Computed values

tetragonal In<sub>2</sub>AsSe (#123), (110) surface / r²SCAN+rVV10 / surface energy: 0.5 J/m2
cubic double perovskite Sr<sub>2</sub>AlTaO<sub>6</sub> / derived from HSE06, and from the study of doping limits (r²SCAN, against HSE06's band edges) / span between the two doping limits: 3.72 eV